Simulation summary

| compound | case | theory | remark | principal ¹²⁵Te hyperfine value (smallest in size) [MHz] | principal ¹²⁵Te hyperfine value (middle in size) [MHz] | principal ¹²⁵Te hyperfine value (largest in size) [MHz] |
|---|---|---|---|---|---|---|
| Si | Te_Si–Fᵢ complex, charge 0, spin 1/2, about C3v symmetry, nucleus: Te with 4 Si at 2.61 to 2.90 Å, part of the defect, 2.61 Å from the atom with the most spin | HSE06 | the cell is far too small for this state; sensitive to the k-mesh; the isotropic part lacks core polarization; in a test radical the isotropic part was over 25% off the all-electron value | -1659 | -1659 | -1779 |